DFT results

cubic Ba4Cd4Ge19 in No. 217, (100) surface plane
functional: DFT (r2SCAN)
work function φ: 3.6 eV

TiNiRh2 in P63/mmc, (0001) surface
functional: DFT (r2SCAN)
work function φ: 4.8 eV

ScI2 in P-3m1, (01-13) surface
functional: r2SCAN+D4
work function φ: 3.7 eV

L12 lanthanum tristannide, (211) surface plane
functional: DFT (r2SCAN)
work function φ: 3.7 eV

tetragonal Ti5O4 in No. 87, (100) surface plane
functional: DFT (r2SCAN)
work function φ: 2.9 eV

Ac in Fm-3m, (110) surface
functional: DFT (r2SCAN)
work function φ: 2.9 eV

PtHg2 in P4/mmm, (100) surface
functional: DFT (r2SCAN)
work function φ: 4.4 eV

hexagonal Rh3Sn2B in No. 191, (20-21) surface plane
functional: DFT-PBEsol
work function φ: 4.6 eV

orthorhombic YPb2Ge in No. 63, (061) surface plane
functional: DFT (LDA)
work function φ: 4.2 eV

orthorhombic Hf3BN in No. 62, (101) surface plane
functional: DFT (r2SCAN)
work function φ: 3.7 eV

CaCu5-type ThFe5, (11-20) surface plane
functional: DFT (r2SCAN)
work function φ: 3.7 eV

tetragonal ReIr4 in No. 87, (120) surface plane
functional: DFT (r2SCAN)
work function φ: 4.7 eV